| Formula | Case | Functional | Remark | C_Q(⁷¹Ga) [MHz] |
|---|---|---|---|---|
| a-InGaZnO4 (cooling rate 3 K/ps) | Ga atom (bonded to 4 O; 2.57 Å from the defect) at interstitial H (charge +1; as a hydroxyl; nearest metals Ga at 2.5 Å, Ga at 2.6 Å, In at 2.6 Å, In at 2.7 Å and In at 2.7 Å) | LAK on r2SCAN geometries | such values missed their lab check; a learned potential made the glass | 10.9 |